DFT results

Within r2SCAN+rVV10, Be$_2$NaCs$_3$Cl$_8$ in P-3m1 is found to have a quadrupole coupling size (Be) of 0.295 MHz and a highest NQR line (Be) of 0.147 MHz.
Within r2SCAN, GaRuLa$_2$ in P2$_1$/m is found to have a quadrupole coupling size (Ga) of 14.3 MHz and a highest NQR line (Ga) of 7.28 MHz.